Calculated properties

At the r2SCAN level, Hf₅O₂N₅ (space group Cm, monoclinic) shows an absorption cross section per particle volume (C_abs/V) for a small sphere immersed in water, 400 to 700 nm of 5.2 μm²/μm³ and an absorption cross section per particle volume (C_abs/V) for a small sphere immersed in water, 700 to 1350 nm of 11 μm²/μm³.
At the r2SCAN level, Ti₅Ge₃C (space group P6₃/mcm, hexagonal) shows an average Bader volume per Ti atom of 10.3 Å^3, an average Bader volume per Ge atom of 22.0 Å^3 and an average Bader volume per C atom of 12.2 Å^3.
According to r2SCAN, Zr₄Nb₃ (space group P2₁/m, monoclinic) has a width of the photon-energy range with hyperbolic dispersion of 0.00 eV and an average imaginary part of the interband relative permittivity (800–2500 nm) of 60.
At the r2SCAN+U level, Mg₂Mn₃O₈ (space group P6₃mc, hexagonal) shows an EFG V_zz (Mn) of 5.85 ×10²¹ V/m², a quadrupole asymmetry parameter for manganese of 0.10, a modulus of the manganese nuclear quadrupole coupling e²Qq/h of 46.7 MHz and a frequency of the uppermost Mn NQR line of 14.0 MHz.